DFT results

According to DFT-PBEsol, BaAs2Bi in C2/m has a shear modulus (Hill average) of 14.85 GPa, a Young's modulus (Hill average) of 38.63 GPa, a Poisson's ratio (Hill average) of 0.301, a longitudinal speed of sound in a polycrystal of 2.756 km/s, a transverse speed of sound in a polycrystal of 1.470 km/s and an elastic Debye temperature of 157.4 K.
According to PET-OMAD-S (machine-learned potential), cubic InCuIrHf in F4̄3m has a shear modulus (Hill average) of 37.16 GPa, a Young's modulus (Hill average) of 103.8 GPa, an elastic constant C11 of 183.5 GPa, an elastic constant C12 of 158.8 GPa, an elastic constant C44 of 74.38 GPa and a Poisson's ratio (Hill average) of 0.396.
According to DFT-PBEsol, scheelite-type LuVO4 in I41/a has a shear modulus (Hill average) of 62.01 GPa, a Young's modulus (Hill average) of 165.0 GPa, an elastic constant C11 of 269.8 GPa, an elastic constant C12 of 132.9 GPa and an elastic constant C13 of 107.6 GPa.
According to PET-OMat-S (machine-learned potential), orthorhombic Hg₄MgSeTe₄ in Imm2 has a shear modulus (Hill average) of 13.01 GPa, a Young's modulus (Hill average) of 34.58 GPa, a Poisson's ratio (Hill average) of 0.329, a longitudinal speed of sound in a polycrystal of 2.764 km/s, a transverse speed of sound in a polycrystal of 1.395 km/s and an elastic Debye temperature of 142.1 K.
According to MACE-MPA-0+D3(BJ) (machine-learned potential), monoclinic Sc₃NaK₂Se₆ in Cm has a shear modulus (Hill average) of 26.12 GPa, a Young's modulus (Hill average) of 65.60 GPa, a highest zone-centre vibration of the computed cell of 279.6 cm⁻¹, an energy of mixing from KScSe2 and NaScSe2 in the R3m structure of 12.15 meV/atom, a Poisson's ratio (Hill average) of 0.256 and a longitudinal speed of sound in a polycrystal of 4.480 km/s.
According to PET-OMAD-S (machine-learned potential), monoclinic Cd₃Zn₂S₃Te₂ in C2 has a shear modulus (Hill average) of 20.22 GPa, a Young's modulus (Hill average) of 54.00 GPa, a highest zone-centre vibration of the computed cell of 292.2 cm⁻¹, an energy of mixing from Zn5S3Te2 and Cd5S3Te2 in the C2 structure of 6.279 meV/atom, a Poisson's ratio (Hill average) of 0.335 and a longitudinal speed of sound in a polycrystal of 3.913 km/s.
According to PET-MAD-S 1.6 (machine-learned potential), orthorhombic Pb₃Nb₅ in Cmmm has a shear modulus (Hill average) of 30.10 GPa, a Young's modulus (Hill average) of 83.88 GPa, a Poisson's ratio (Hill average) of 0.394, a longitudinal speed of sound in a polycrystal of 3.941 km/s, a transverse speed of sound in a polycrystal of 1.651 km/s and an elastic Debye temperature of 203.4 K.
According to DFT-r2SCAN, Bi2ScAlO6 in R3 has a shear modulus (Hill average) of 58.22 GPa, a Young's modulus (Hill average) of 149.7 GPa, a highest zone-centre vibration of the computed cell of 712.5 cm⁻¹, an energy of mixing from BiAlO3 and BiScO3 in the R3c structure of 9.410 meV/atom, a Poisson's ratio (Hill average) of 0.285 and a longitudinal speed of sound in a polycrystal of 4.977 km/s.
According to DFT-PBEsol, trigonal Cd₂MgSSe₂ in P3m1 has a shear modulus (Hill average) of 36.80 GPa, a Young's modulus (Hill average) of 94.46 GPa, an elastic constant C11 of 121.4 GPa, an elastic constant C12 of 47.08 GPa and an elastic constant C13 of 49.76 GPa.
At the PET-OMat-S (machine-learned potential) level, tetragonal Si₃Ge₂Sn in I4̄m2 shows a shear modulus (Hill average) of 39.96 GPa, a Young's modulus (Hill average) of 99.38 GPa, an elastic constant C11 of 123.8 GPa, an elastic constant C12 of 24.96 GPa, an elastic constant C13 of 45.41 GPa and an elastic constant C33 of 102.1 GPa.
At the PET-MAD-S 1.6 (machine-learned potential) level, tetragonal SnAl₂Te in I4̄2d shows a shear modulus (Hill average) of 26.16 GPa, a Young's modulus (Hill average) of 64.63 GPa, an elastic constant C11 of 61.13 GPa, an elastic constant C12 of 29.80 GPa, an elastic constant C13 of 28.90 GPa and an elastic constant C33 of 69.13 GPa.
At the PET-OMat-S (machine-learned potential) level, K2Mg2SbBi in P4mm shows a shear modulus (Hill average) of 12.80 GPa, a Young's modulus (Hill average) of 31.68 GPa, an elastic constant C11 of 46.71 GPa, an elastic constant C12 of 6.68 GPa, an elastic constant C13 of 11.48 GPa and an elastic constant C33 of 30.14 GPa.